First-principles data

Q: What does revPBE give for Fe2CoNiB2 (Fmm2)?
A: The net magnetization is 0.86 Bohr magnetons per atom.

Q: What does PBE+D3(BJ) give for W3TiSe5Te3 (Pm)?
A: The DOS near EF (about ±0.4 eV) is 0.401 states/eV per atom.

Task: estimate the GGA-PBEsol result for orthorhombic Al6NP5 (C222, no. 21).
Answer: mean atomic volume 18.5 A^3/atom

Task: estimate the DFT-LDA result for trigonal AgCuAl (P3m1, no. 156) (applied [1-100]–[11-20] shear of +2.25%).
Answer: mean Fermi speed 9.372 10⁵ m/s